Relaxed structures from a DFT study of one Ga atom on free-standing monolayer 1H-MoTe2 with one Mo vacancy

They can include metastable forms and reference structures, such as a clean host or a free molecule. Learned potentials proposed many of the starting structures, and made any amorphous part.

A slab (GaMo20Te42, net moment 1 μB), relaxed in r2SCAN+rVV10:
63
Lattice="15.928 3.0653 0 -10.6187 12.2614 0 0 0 18" pbc="T T F"
Te -0.004 2.297 6.341
Te -1.801 5.189 6.371
Te 1.796 5.197 6.376
Te 3.55 1.989 6.459
Te 7.071 2.034 6.48
Te 5.304 5.108 6.494
Te 8.835 5.103 6.486
Te 12.365 5.056 6.457
Te -3.566 8.199 6.499
Te -0.001 8.199 6.483
Te 3.568 8.219 6.501
Te 7.069 8.193 6.519
Te 10.618 8.166 6.492
Te -5.3 11.224 6.51
Te -1.752 11.249 6.502
Te 1.8 11.275 6.535
Te 8.824 11.264 6.544
Te -0.018 14.287 6.503
Te 5.314 11.293 6.613
Te -9.002 11.329 6.872
Te 3.688 14.398 6.864
Mo -1.879 3.208 8.179
Mo 1.869 3.214 8.178
Mo -0.006 6.092 8.225
Mo 5.289 3.043 8.276
Mo 8.818 3.058 8.285
Mo 12.283 3.053 8.344
Mo -3.519 6.141 8.27
Mo 7.079 6.129 8.29
Mo 10.625 6.1 8.274
Mo 3.519 6.156 8.27
Mo -5.316 9.198 8.335
Mo -1.782 9.198 8.284
Mo 1.77 9.19 8.293
Mo 5.313 9.206 8.348
Mo 8.869 9.182 8.303
Mo -6.98 12.251 8.348
Mo -3.524 12.261 8.293
Mo 0.007 12.261 8.329
Mo 3.509 12.177 8.44
Mo 7.113 12.172 8.444
Te -0.002 1.795 9.43
Te -0.013 8.133 10.048
Te 7.049 2.047 10.088
Te 10.539 2.035 10.139
Te 3.488 2.071 10.072
Te -1.753 5.117 10.065
Te 1.751 5.126 10.062
Te 5.292 5.103 10.06
Te 8.851 5.103 10.082
Te 12.431 5.129 10.07
Te 10.653 8.144 10.07
Te -3.523 8.161 10.096
Te 3.527 8.158 10.105
Te 7.099 8.151 10.105
Te -5.241 11.233 10.148
Te -1.775 11.224 10.1
Te -7.008 8.09 10.173
Te 1.701 11.159 10.164
Te 5.31 11.198 10.225
Te -8.558 11.086 10.365
Te 3.248 14.154 10.359
Ga -0.004 0.208 11.659

A slab (GaMo20Te42, net moment 1 μB), relaxed in r2SCAN+rVV10:
63
Lattice="15.928 3.0653 0 -10.6187 12.2614 0 0 0 18" pbc="T T F"
Te -1.77 5.132 6.245
Te -5.281 11.214 6.234
Te 1.728 11.221 6.223
Te -0.045 14.287 6.233
Te 7.049 2.048 6.286
Te 1.762 5.137 6.259
Te 5.301 5.119 6.282
Te 8.838 5.105 6.287
Te 12.388 5.109 6.258
Te -7.056 8.182 6.261
Te -3.547 8.168 6.281
Te -0.017 8.165 6.274
Te 3.545 8.19 6.283
Te 7.089 8.187 6.274
Te 10.626 8.177 6.274
Te -1.785 11.246 6.284
Te 5.316 11.278 6.282
Te 3.5 2.037 6.371
Te 0.021 2.057 6.36
Te 3.522 14.299 6.384
Te -8.963 11.339 6.555
Mo 8.841 3.037 8.073
Mo -1.81 3.139 8.055
Mo 5.323 3.105 8.099
Mo 12.275 3.066 8.053
Mo 1.773 3.222 8.146
Mo -3.528 6.124 8.078
Mo -0.019 6.121 8.078
Mo 3.539 6.141 8.078
Mo 7.07 6.147 8.077
Mo 10.625 6.132 8.064
Mo -5.307 9.207 8.086
Mo -1.782 9.194 8.067
Mo 1.742 9.206 8.064
Mo 5.33 9.22 8.065
Mo 8.867 9.208 8.071
Mo -6.938 12.177 8.105
Mo 3.451 12.16 8.07
Mo 7.141 12.196 8.099
Mo -3.565 12.258 8.08
Mo 0.01 12.27 8.063
Te 0.007 1.855 9.689
Te 3.552 8.214 9.849
Te 3.52 14.271 9.754
Te 3.552 2.018 9.86
Te 7.078 2.044 9.882
Te -1.77 5.11 9.903
Te 5.316 5.142 9.892
Te 8.85 5.107 9.854
Te 12.391 5.098 9.854
Te 1.764 5.25 9.94
Te -7.044 8.161 9.912
Te -3.535 8.165 9.871
Te -0.022 8.188 9.862
Te 7.087 8.196 9.867
Te 10.622 8.166 9.867
Te -8.765 11.186 9.921
Te -1.772 11.245 9.855
Te 1.721 11.216 9.902
Te 5.299 11.258 9.867
Te -0.021 14.286 9.895
Te -5.255 11.198 9.95
Ga 1.532 3.006 11.777

A slab (GaMo20Te42, net moment 1 μB), relaxed in r2SCAN+rVV10:
63
Lattice="15.928 3.0653 0 -10.6187 12.2614 0 0 0 18" pbc="T T F"
Te 1.796 5.213 6.13
Te -5.244 11.206 6.14
Te 7.084 2.03 6.227
Te 3.565 2.061 6.231
Te -1.75 5.113 6.177
Te 5.318 5.14 6.228
Te -7.081 8.197 6.201
Te -3.545 8.16 6.241
Te -0.006 8.174 6.233
Te 3.555 8.212 6.248
Te 7.084 8.205 6.244
Te 10.625 8.157 6.236
Te 0.099 2.053 6.282
Te 12.401 5.034 6.277
Te 8.853 5.102 6.254
Te -1.76 11.235 6.256
Te 1.751 11.235 6.267
Te 5.262 11.288 6.267
Te -0.02 14.277 6.263
Te -8.89 11.361 6.373
Te 3.547 14.306 6.482
Mo 8.824 3.038 8.045
Mo -1.775 3.135 7.998
Mo 5.339 3.091 8.013
Mo 1.835 3.289 7.973
Mo -3.519 6.101 8.021
Mo 0.022 6.104 8.01
Mo 10.625 6.127 8.041
Mo 3.526 6.152 8.025
Mo 7.08 6.152 8.033
Mo -5.331 9.225 8.018
Mo -1.778 9.182 8.032
Mo 1.75 9.181 8.045
Mo 8.868 9.228 8.027
Mo -6.89 12.215 7.99
Mo -3.563 12.238 8.031
Mo 7.097 12.216 8.029
Mo 12.28 3.001 8.123
Mo 5.323 9.231 8.05
Mo 3.469 12.177 8.124
Mo -0.008 12.252 8.08
Te 0.077 1.851 9.487
Te -8.963 11.37 9.566
Te 3.536 2.053 9.749
Te 7.049 2.03 9.833
Te -1.736 5.102 9.839
Te 5.308 5.124 9.818
Te 8.84 5.109 9.826
Te 12.418 5.104 9.828
Te -0.02 8.141 9.822
Te -7.067 8.202 9.844
Te -3.555 8.155 9.806
Te 3.55 8.185 9.832
Te 7.1 8.194 9.827
Te 10.625 8.181 9.823
Te -1.802 11.212 9.839
Te 1.775 5.163 9.876
Te -5.289 11.211 9.886
Te 1.705 11.163 9.901
Te 5.323 11.255 9.87
Te -0.097 14.272 9.909
Te 3.302 14.157 10.095
Ga 14.493 4.007 11.87

A slab (GaMo20Te42, net moment 1 μB), relaxed in r2SCAN+rVV10:
63
Lattice="15.928 3.0653 0 -10.6187 12.2614 0 0 0 18" pbc="T T F"
Te -1.775 5.18 6.139
Te -0.104 14.274 6.127
Te 7.038 2.034 6.244
Te 1.749 5.093 6.197
Te 5.279 5.095 6.24
Te 8.815 5.099 6.225
Te 12.359 5.121 6.228
Te 0.015 8.174 6.237
Te 3.55 8.186 6.232
Te 7.081 8.179 6.249
Te 10.626 8.183 6.223
Te -1.767 11.232 6.23
Te 1.758 11.254 6.175
Te 3.519 1.975 6.266
Te -7.047 8.169 6.261
Te -3.542 8.182 6.252
Te -5.296 11.223 6.262
Te 5.366 11.286 6.271
Te 3.482 14.389 6.282
Te -0.087 1.945 6.374
Te -8.853 11.243 6.48
Mo 8.836 3.04 8.021
Mo 12.161 3.009 7.971
Mo 1.799 3.103 8.027
Mo 5.273 3.057 8.047
Mo -1.828 3.25 7.988
Mo -3.51 6.12 8.029
Mo -0.015 6.096 8.015
Mo 3.5 6.128 8.023
Mo 7.057 6.118 8.029
Mo 10.58 6.142 8.009
Mo -1.754 9.193 8.028
Mo 1.784 9.227 8.017
Mo 5.308 9.203 8.037
Mo 8.883 9.185 8.042
Mo -3.518 12.249 8.041
Mo 3.487 12.221 7.995
Mo 0.012 12.293 8.006
Mo -5.298 9.193 8.077
Mo -6.969 12.236 8.121
Mo 7.184 12.196 8.12
Te 3.666 14.468 9.488
Te -0.058 1.879 9.563
Te 12.379 5.099 9.748
Te 7.063 2.044 9.829
Te 1.738 5.104 9.843
Te 5.28 5.114 9.823
Te 8.833 5.097 9.813
Te -3.501 8.158 9.836
Te 0.025 8.169 9.803
Te 3.53 8.174 9.818
Te 7.081 8.165 9.822
Te 10.642 8.153 9.829
Te -1.73 11.236 9.818
Te 1.759 11.271 9.834
Te 5.298 11.264 9.827
Te 3.519 2.044 9.866
Te -1.757 5.14 9.883
Te -7.004 8.105 9.904
Te -5.21 11.218 9.9
Te -0.052 14.28 9.873
Te -8.6 11.105 10.093
Ga 5.206 13.63 11.873

A slab (GaMo20Te42, net moment 1 μB), relaxed in r2SCAN+rVV10:
63
Lattice="15.928 3.0653 0 -10.6187 12.2614 0 0 0 18" pbc="T T F"
Te -1.786 5.176 7.149
Te 3.521 2.041 7.219
Te 7.054 2.039 7.201
Te -0.009 2.186 7.234
Te 5.3 5.119 7.208
Te 8.842 5.096 7.211
Te 12.4 5.095 7.218
Te 1.78 5.177 7.15
Te -7.027 8.131 7.16
Te -3.545 8.185 7.209
Te -0.004 8.167 7.211
Te 3.549 8.194 7.202
Te 7.092 8.176 7.209
Te 10.634 8.158 7.201
Te -5.253 11.223 7.157
Te -1.76 11.24 7.212
Te 1.725 11.198 7.15
Te 5.315 11.257 7.222
Te 3.416 14.238 7.24
Te -0.071 14.279 7.152
Te -8.74 11.18 7.25
Mo 8.83 3.032 9.001
Mo 12.203 3.031 8.999
Mo 5.3 3.074 9.001
Ga 15.917 3.071 9.001
Mo -1.84 3.239 8.997
Mo 1.83 3.236 8.998
Mo -3.529 6.141 9
Mo -0.004 6.107 8.999
Mo 7.077 6.132 9.001
Mo 10.618 6.12 9
Mo 3.518 6.156 9.001
Mo -5.323 9.209 9.003
Mo -1.771 9.195 9.001
Mo 1.76 9.203 9.001
Mo 5.323 9.198 9.002
Mo 8.884 9.194 9.001
Mo 3.429 12.117 9.002
Mo 7.193 12.132 9.005
Mo -6.911 12.239 9.005
Mo -3.538 12.252 9.001
Mo 0.024 12.271 9
Te 3.519 2.044 10.784
Te 7.055 2.039 10.802
Te -0.008 2.179 10.755
Te 5.3 5.119 10.795
Te 8.844 5.096 10.791
Te 12.401 5.095 10.779
Te -1.784 5.173 10.849
Te 1.778 5.175 10.849
Te -7.025 8.128 10.846
Te -3.543 8.184 10.794
Te -0.004 8.166 10.789
Te 3.547 8.193 10.8
Te 7.093 8.175 10.794
Te 10.635 8.157 10.8
Te -8.732 11.175 10.768
Te -5.25 11.223 10.848
Te -1.759 11.239 10.789
Te 5.313 11.256 10.785
Te 3.417 14.236 10.76
Te -0.069 14.279 10.849
Te 1.724 11.197 10.851

A slab (GaMo20Te42, net moment 1 μB), relaxed in r2SCAN+rVV10:
63
Lattice="15.928 3.0653 0 -10.6187 12.2614 0 0 0 18" pbc="T T F"
Te -8.596 11.105 7.048
Te -6.989 8.082 7.126
Te 1.687 11.148 7.131
Te -5.214 11.211 7.136
Te 3.286 14.167 7.05
Te -0.107 14.274 7.143
Te 7.042 2.043 7.226
Te -1.76 5.118 7.244
Te 1.756 5.129 7.246
Te 5.292 5.114 7.24
Te 8.847 5.097 7.236
Te -0.01 8.131 7.245
Te 10.645 8.143 7.229
Te -3.523 8.154 7.228
Te 3.528 8.169 7.212
Te 7.098 8.157 7.216
Te -1.765 11.218 7.218
Te 5.311 11.226 7.158
Te 3.497 2.075 7.263
Te 12.42 5.128 7.264
Te -0.004 2.054 7.441
Ga 5.309 14.995 8.613
Mo 3.419 12.125 8.919
Mo 7.205 12.126 8.915
Mo 8.828 3.03 9.019
Mo 12.195 3.034 8.965
Mo 5.297 3.072 9.038
Mo -3.535 6.131 9.039
Mo 7.075 6.126 9.023
Mo 10.612 6.117 9.038
Mo 3.524 6.162 9.038
Mo -5.326 9.201 8.987
Mo -1.766 9.189 9.025
Mo 1.756 9.196 9.017
Mo 5.314 9.2 8.981
Mo 8.881 9.191 9.01
Mo -6.886 12.239 8.961
Mo -3.536 12.241 9.011
Mo 0.019 12.261 8.99
Mo -1.823 3.192 9.13
Mo 1.811 3.198 9.129
Mo -0.006 6.115 9.075
Te -8.816 11.259 10.591
Te 3.511 14.323 10.594
Te 5.315 11.288 10.712
Te 3.55 2.005 10.828
Te 7.063 2.025 10.82
Te 5.303 5.12 10.826
Te 8.832 5.087 10.818
Te 12.366 5.062 10.831
Te -7.059 8.16 10.817
Te -3.56 8.193 10.806
Te -0.002 8.191 10.835
Te 3.558 8.218 10.813
Te 7.078 8.189 10.795
Te 10.617 8.162 10.83
Te -5.267 11.211 10.836
Te -1.753 11.242 10.8
Te 1.755 11.233 10.824
Te -0.047 14.27 10.839
Te -1.8 5.189 10.916
Te 1.796 5.2 10.912
Te -0.003 2.239 10.951
